Calculated properties

* SnGeSe3 (space group #14): r2SCAN+rVV10 mean electron mass 0.60 m_e
* Fr2AgF4 (space group #64): r2SCAN mean electron mass 2.90 m_e
* ZrGeSeS3 (space group #36): r2SCAN+rVV10 mean electron mass 0.71 m_e
* CsCaInS3 (space group #63): r2SCAN+rVV10 mean electron mass 0.39 m_e